Simulation summary

## Fe2PtCl8 in C2/m
r²SCAN+U+rVV10 results
electron effective mass m*: 27.00 mₑ

## MgCo2S4 in Fd-3m, #227
r²SCAN results
electron effective mass m*: 0.80 mₑ

## Hg2SiO4 in Fddd, #70
r²SCAN+rVV10 results
electron effective mass m*: 0.43 mₑ

## Sr2Al2GeO7 in P21, #4
r²SCAN results
electron effective mass m*: 0.46 mₑ